Computed values

Within r2SCAN with a full core hole, an O atom (neighbours Zn at 1.91 Å (which has 3 O), In at 2.11 Å (6 O), Zn at 2.13 Å (4 O), Zn at 2.18 Å (4 O); 2.73 Å from the defect) at an O vacancy (charge +2; the missing O was bonded to 4 Zn; nearest metals Zn at 1.5 Å, Zn at 1.9 Å, Zn at 2.8 Å, Zn at 2.9 Å and Zn at 3.0 Å) in amorphous In-Zn oxide (In:Zn = 1:3) (1 eV broadening, energy scale calibrated to ZnO's measured peak) (remark: not checked against measurements; a learned potential made the glass; includes a lasting rearrangement of the glass) is found to have a σ_peak (O K-edge absorption, 1st of 2 peaks) of 1.11 Mb and an O K-edge absorption cross section at the 2nd of 2 peaks of 0.39 Mb.

An O atom (neighbours Zn at 1.98 Å (which has 3 O), Zn at 2.09 Å (5 O), In at 2.20 Å (6 O), In at 2.23 Å (5 O); 2.45 Å from the defect) at an O vacancy (charge 0; the missing O was bonded to 3 In and 1 Zn; nearest metals In at 1.7 Å, Zn at 1.8 Å, In at 2.2 Å, In at 3.0 Å and In at 3.3 Å) in amorphous oxide of In and Zn in the atomic ratio 2:1 (smeared by 1 eV, energy axis anchored to the peak position measured for ZnO) was studied in r2SCAN with a full core hole (remark: not checked against measurements; a learned potential made the glass; it may ionize in a larger cell), where its σ_peak (O K-edge absorption, 1st of 3 peaks) equals 0.79 Mb, its O K-edge absorption cross section at the 2nd of 3 peaks equals 0.85 Mb and its σ_peak (O K-edge XAS, peak 3 of 3) equals 0.84 Mb.

Within r2SCAN with half a core hole, an O atom (neighbours Ga at 1.84 Å (which has 4 O), Ga at 1.87 Å (4 O), Ga at 1.88 Å (4 O); 2.55 Å from the defect) at an O vacancy (charge 0; the missing O was bonded to 3 Ga; nearest metals Ga at 1.4 Å, Ga at 1.7 Å, Ga at 2.4 Å, Ga at 3.5 Å and In at 3.6 Å) in In-Ga-Zn oxide (amorphous, 1:4:1 metal atomic ratio) (smeared by 1 eV, energy axis anchored to the peak position measured for ZnO) (remark: not checked against measurements; a learned potential made the glass) is found to have an O K-edge XAS cross section at the maximum of the sole peak of 1.32 Mb.

Within r2SCAN with a full core hole, an O atom (neighbours Zn at 1.92 Å (which has 4 O), Zn at 1.94 Å (4 O), In at 2.02 Å (4 O)) in amorphous In-Ga-Zn oxide (In:Ga:Zn = 1:3:6) (defect-free, quenched sample 7, 1 eV broadening, energy scale calibrated to ZnO's measured peak) (remark: not checked against measurements; a learned potential made the glass) is found to have a σ_peak (O K-edge absorption, 1st of 3 peaks) of 0.82 Mb, an O K-edge absorption cross section at the 2nd of 3 peaks of 0.89 Mb and a σ_peak (O K-edge XAS, peak 3 of 3) of 0.50 Mb.

The mean spectrum of 8 random O atoms in amorphous In-Ga oxide (In:Ga = 1:1) (defect-free, quenched sample 5, 1 eV broadening, energy scale calibrated to ZnO's measured peak) was studied in r2SCAN with half a core hole (remark: not checked against measurements; a learned potential made the glass), where its σ_peak (O K-edge absorption, 1st of 2 peaks) equals 0.85 Mb and its O K-edge absorption cross section at the 2nd of 2 peaks equals 0.92 Mb.

An O atom (neighbours Zn at 2.01 Å (which has 4 O), Ga at 2.02 Å (3 O), In at 2.21 Å (5 O), In at 2.21 Å (4 O); 2.51 Å from the defect) at an O vacancy (charge 0; the missing O was bonded to 2 In and 1 Ga; nearest metals Ga at 1.4 Å, In at 1.7 Å, In at 2.3 Å, Ga at 3.3 Å and Zn at 3.8 Å) in amorphous InGaZnO4 of low density (4.75 g/cm³) (1 eV broadening, energy scale calibrated to ZnO's measured peak) was studied in r2SCAN with half a core hole (remark: not checked against measurements; a learned potential made the glass), where its σ_peak (O K-edge absorption, 1st of 2 peaks) equals 1.06 Mb and its O K-edge absorption cross section at the 2nd of 2 peaks equals 0.51 Mb.

Within r2SCAN with half a core hole, an O atom (neighbours Ga at 1.89 Å (which has 4 O), Zn at 1.92 Å (3 O), Zn at 2.06 Å (4 O), Zn at 2.29 Å (4 O); 2.72 Å from the defect) at an O vacancy (charge +2; the missing O was bonded to 1 Ga and 3 Zn; nearest metals Zn at 2.0 Å, Zn at 2.4 Å, Zn at 2.6 Å, Ga at 2.6 Å and Zn at 3.0 Å) in amorphous oxide of Ga and Zn in the atomic ratio 1:5 (smeared by 1 eV, energy axis anchored to the peak position measured for ZnO) (remark: not checked against measurements; a learned potential made the glass) is found to have a σ_peak (O K-edge absorption, 1st of 3 peaks) of 1.29 Mb, an O K-edge absorption cross section at the 2nd of 3 peaks of 1.24 Mb and a σ_peak (O K-edge XAS, peak 3 of 3) of 0.62 Mb.

An O atom (neighbours In at 2.13 Å (which has 5 O), In at 2.21 Å (5 O), In at 2.22 Å (6 O), In at 2.23 Å (6 O)) in amorphous oxide of In and Zn in the atomic ratio 5:1 (defect-free quenched configuration #7, spectral broadening 1 eV, measured ZnO peak used as the energy calibration standard) was studied in r2SCAN with half a core hole (remark: not checked against measurements; a learned potential made the glass), where its σ_peak (O K-edge absorption, 1st of 2 peaks) equals 1.39 Mb and its O K-edge absorption cross section at the 2nd of 2 peaks equals 0.93 Mb.

Within r2SCAN with a full core hole, an O atom (of a hydroxyl; neighbours Ga at 1.90 Å (which has 4 O), Zn at 1.97 Å (4 O); H at 1.032 Å; 1.03 Å from the defect) at interstitial H (charge +1; as a hydroxyl; nearest metals Ga at 2.3 Å, Zn at 2.3 Å, Ga at 2.7 Å, Ga at 3.0 Å and Ga at 3.6 Å) in amorphous Ga-Zn oxide (Ga:Zn = 5:1) (1 eV broadening, energy scale calibrated to ZnO's measured peak) (remark: not checked against measurements; a learned potential made the glass) is found to have a σ_peak (O K-edge absorption, 1st of 3 peaks) of 1.06 Mb, an O K-edge absorption cross section at the 2nd of 3 peaks of 0.98 Mb and a σ_peak (O K-edge XAS, peak 3 of 3) of 0.51 Mb.

Within r2SCAN with half a core hole, an O atom (neighbours Ga at 1.84 Å (which has 5 O), Ga at 1.93 Å (5 O), Ga at 2.07 Å (5 O)) in amorphous oxide of In and Ga in the atomic ratio 1:2 (defect-free quenched configuration #1, spectral broadening 1 eV, measured ZnO peak used as the energy calibration standard) (remark: not checked against measurements; a learned potential made the glass) is found to have a σ_peak (O K-edge absorption, 1st of 2 peaks) of 1.19 Mb and an O K-edge absorption cross section at the 2nd of 2 peaks of 0.49 Mb.

Within r2SCAN with a full core hole, an O atom (neighbours Zn at 1.94 Å (which has 4 O), Zn at 1.96 Å (4 O), Zn at 1.99 Å (4 O), Zn at 2.00 Å (4 O)) in In-Ga-Zn oxide (amorphous, 5:1:6 metal atomic ratio) (defect-free quenched configuration #6, spectral broadening 1 eV, measured ZnO peak used as the energy calibration standard) (remark: not checked against measurements; a learned potential made the glass) is found to have a σ_peak (O K-edge absorption, 1st of 3 peaks) of 1.14 Mb, an O K-edge absorption cross section at the 2nd of 3 peaks of 0.88 Mb and a σ_peak (O K-edge XAS, peak 3 of 3) of 0.42 Mb.

An O atom (neighbours Ga at 1.90 Å (which has 5 O), In at 2.03 Å (4 O), In at 2.04 Å (5 O)) in amorphous oxide of In and Ga in the atomic ratio 2:1 (defect-free quenched configuration #1, spectral broadening 1 eV, measured ZnO peak used as the energy calibration standard) was studied in LAK with a full core hole on r2SCAN geometries (remark: not checked against measurements; a learned potential made the glass), where its σ_peak (O K-edge absorption, 1st of 5 peaks) equals 0.93 Mb, its O K-edge absorption cross section at the 2nd of 5 peaks equals 0.65 Mb, its σ_peak (O K-edge XAS, peak 3 of 5) equals 0.80 Mb, its O K-edge absorption cross section at the 4th of 5 peaks equals 0.43 Mb and its O K-edge absorption cross section at the 5th of 5 peaks equals 0.48 Mb.

An O atom (neighbours Ga at 1.86 Å (which has 4 O), In at 2.13 Å (5 O), In at 2.14 Å (6 O); 3.25 Å from the defect) at an O vacancy (charge +2; the missing O was bonded to 2 In and 1 Ga; nearest metals In at 2.1 Å, In at 2.4 Å, Ga at 2.8 Å, Ga at 3.1 Å and Zn at 3.3 Å) in In-Ga-Zn oxide (amorphous, 2:3:1 metal atomic ratio) (smeared by 1 eV, energy axis anchored to the peak position measured for ZnO) was studied in r2SCAN with half a core hole (remark: not checked against measurements; a learned potential made the glass; includes a lasting rearrangement of the glass), where its σ_peak (O K-edge absorption, 1st of 4 peaks) equals 0.91 Mb, its O K-edge absorption cross section at the 2nd of 4 peaks equals 0.92 Mb, its σ_peak (O K-edge XAS, peak 3 of 4) equals 0.91 Mb and its O K-edge absorption cross section at the 4th of 4 peaks equals 0.46 Mb.

Within r2SCAN with a full core hole, an O atom (of a hydroxyl; neighbours Ga at 1.88 Å (which has 4 O), Zn at 1.98 Å (4 O); H at 1.037 Å; 1.04 Å from the defect) at interstitial H (charge +1; as a hydroxyl; nearest metals Ga at 2.3 Å, Zn at 2.4 Å, Ga at 2.4 Å, Ga at 2.6 Å and Zn at 2.7 Å) in amorphous Ga-Zn oxide (Ga:Zn = 1:2) (1 eV broadening, energy scale calibrated to ZnO's measured peak) (remark: not checked against measurements; a learned potential made the glass) is found to have a σ_peak (O K-edge absorption, 1st of 3 peaks) of 1.01 Mb, an O K-edge absorption cross section at the 2nd of 3 peaks of 1.33 Mb and a σ_peak (O K-edge XAS, peak 3 of 3) of 0.40 Mb.

Within r2SCAN with a full core hole, an O atom (neighbours Ga at 1.94 Å (which has 5 O), In at 2.11 Å (5 O), In at 2.13 Å (5 O)) in In-Ga-Zn oxide (amorphous, 4:1:1 metal atomic ratio) (defect-free quenched configuration #5, spectral broadening 1 eV, measured ZnO peak used as the energy calibration standard) (remark: not checked against measurements; a learned potential made the glass) is found to have a σ_peak (O K-edge absorption, 1st of 5 peaks) of 0.70 Mb, an O K-edge absorption cross section at the 2nd of 5 peaks of 0.78 Mb, a σ_peak (O K-edge XAS, peak 3 of 5) of 0.63 Mb, an O K-edge absorption cross section at the 4th of 5 peaks of 0.74 Mb and an O K-edge absorption cross section at the 5th of 5 peaks of 0.39 Mb.

An O atom (neighbours Zn at 1.97 Å (which has 4 O), Zn at 2.01 Å (4 O), Zn at 2.01 Å (4 O), Zn at 2.10 Å (4 O); 2.02 Å from the defect) at an O vacancy (charge +2; the missing O was bonded to 4 Zn; nearest metals Zn at 1.9 Å, Zn at 2.0 Å, Zn at 2.1 Å, Zn at 2.9 Å and Zn at 3.3 Å) in amorphous oxide of In and Zn in the atomic ratio 1:5 (smeared by 1 eV, energy axis anchored to the peak position measured for ZnO) was studied in r2SCAN with a full core hole (remark: not checked against measurements; a learned potential made the glass), where its σ_peak (O K-edge absorption, 1st of 2 peaks) equals 1.27 Mb and its O K-edge absorption cross section at the 2nd of 2 peaks equals 0.44 Mb.

An O atom (neighbours Ga at 1.81 Å (which has 4 O), Ga at 1.86 Å (4 O), Zn at 1.99 Å (4 O)) in amorphous oxide of Ga and Zn in the atomic ratio 2:1 (defect-free quenched configuration #6, spectral broadening 1 eV, measured ZnO peak used as the energy calibration standard) was studied in r2SCAN with a full core hole (remark: not checked against measurements; a learned potential made the glass), where its σ_peak (O K-edge absorption, 1st of 3 peaks) equals 0.76 Mb, its O K-edge absorption cross section at the 2nd of 3 peaks equals 1.38 Mb and its σ_peak (O K-edge XAS, peak 3 of 3) equals 0.38 Mb.

Within LAK with a full core hole on r2SCAN geometries, an O atom (neighbours Ga at 1.87 Å (which has 5 O), Ga at 1.94 Å (5 O), In at 2.08 Å (5 O)) in amorphous oxide of In and Ga in the atomic ratio 1:5 (defect-free quenched configuration #6, spectral broadening 1 eV, measured ZnO peak used as the energy calibration standard) (remark: not checked against measurements; a learned potential made the glass) is found to have a σ_peak (O K-edge absorption, 1st of 4 peaks) of 0.79 Mb, an O K-edge absorption cross section at the 2nd of 4 peaks of 0.74 Mb, a σ_peak (O K-edge XAS, peak 3 of 4) of 0.69 Mb and an O K-edge absorption cross section at the 4th of 4 peaks of 0.70 Mb.

Within LAK with a full core hole on r2SCAN geometries, an O atom (neighbours Ga at 2.04 Å (which has 5 O), In at 2.21 Å (6 O), In at 2.27 Å (6 O), In at 2.29 Å (6 O)) in In-Ga-Zn oxide (amorphous, 2:1:2 metal atomic ratio) (defect-free quenched configuration #7, spectral broadening 1 eV, measured ZnO peak used as the energy calibration standard) (remark: not checked against measurements; a learned potential made the glass) is found to have a σ_peak (O K-edge absorption, 1st of 2 peaks) of 0.96 Mb and an O K-edge absorption cross section at the 2nd of 2 peaks of 0.75 Mb.

Within r2SCAN with a full core hole, an O atom (neighbours Ga at 1.85 Å (which has 4 O), Zn at 1.95 Å (4 O), In at 2.16 Å (5 O)) in In-Ga-Zn oxide (amorphous, 3:2:1 metal atomic ratio) (defect-free quenched configuration #1, spectral broadening 1 eV, measured ZnO peak used as the energy calibration standard) (remark: not checked against measurements; a learned potential made the glass) is found to have a σ_peak (O K-edge absorption, 1st of 4 peaks) of 0.87 Mb, an O K-edge absorption cross section at the 2nd of 4 peaks of 0.73 Mb, a σ_peak (O K-edge XAS, peak 3 of 4) of 0.62 Mb and an O K-edge absorption cross section at the 4th of 4 peaks of 0.42 Mb.

An O atom (neighbours Ga at 1.84 Å (which has 4 O), Zn at 2.01 Å (4 O), Zn at 2.04 Å (4 O), Ga at 2.22 Å (5 O)) in amorphous oxide of Ga and Zn in the atomic ratio 1:1 (defect-free quenched configuration #7, spectral broadening 1 eV, measured ZnO peak used as the energy calibration standard) was studied in r2SCAN with a full core hole (remark: not checked against measurements; a learned potential made the glass), where its σ_peak (O K-edge absorption, 1st of 3 peaks) equals 1.19 Mb, its O K-edge absorption cross section at the 2nd of 3 peaks equals 0.81 Mb and its σ_peak (O K-edge XAS, peak 3 of 3) equals 0.46 Mb.

An O atom (neighbours Zn at 1.93 Å (which has 5 O), Zn at 1.97 Å (4 O), Zn at 1.98 Å (4 O), Zn at 1.98 Å (4 O)) in amorphous oxide of In and Zn in the atomic ratio 1:2 (defect-free quenched configuration #3, spectral broadening 1 eV, measured ZnO peak used as the energy calibration standard) was studied in r2SCAN with a full core hole (remark: not checked against measurements; a learned potential made the glass), where its σ_peak (O K-edge absorption, 1st of 5 peaks) equals 0.98 Mb, its O K-edge absorption cross section at the 2nd of 5 peaks equals 0.96 Mb, its σ_peak (O K-edge XAS, peak 3 of 5) equals 0.62 Mb, its O K-edge absorption cross section at the 4th of 5 peaks equals 0.63 Mb and its O K-edge absorption cross section at the 5th of 5 peaks equals 0.47 Mb.

Within r2SCAN with a full core hole, an O atom (neighbours Zn at 1.90 Å (which has 4 O), In at 2.05 Å (5 O), In at 2.08 Å (6 O)) in In-Ga-Zn oxide (amorphous, 3:1:2 metal atomic ratio) (defect-free quenched configuration #7, spectral broadening 1 eV, measured ZnO peak used as the energy calibration standard) (remark: not checked against measurements; a learned potential made the glass) is found to have a σ_peak (O K-edge absorption, 1st of 3 peaks) of 0.80 Mb, an O K-edge absorption cross section at the 2nd of 3 peaks of 0.77 Mb and a σ_peak (O K-edge XAS, peak 3 of 3) of 0.41 Mb.

An O atom (neighbours Ga at 1.96 Å (which has 4 O), Zn at 1.97 Å (4 O), Zn at 2.14 Å (4 O), Zn at 2.14 Å (4 O); 1.78 Å from the defect) at an O vacancy (charge +2; the missing O was bonded to 1 Ga and 3 Zn; nearest metals Ga at 1.8 Å, Zn at 2.0 Å, Zn at 2.3 Å, Zn at 2.5 Å and Ga at 2.9 Å) in In-Ga-Zn oxide (amorphous, 1:1:4 metal atomic ratio) (smeared by 1 eV, energy axis anchored to the peak position measured for ZnO) was studied in LAK with a full core hole on r2SCAN geometries (remark: not checked against measurements; a learned potential made the glass), where its O K-edge XAS cross section at the maximum of the sole peak equals 1.18 Mb.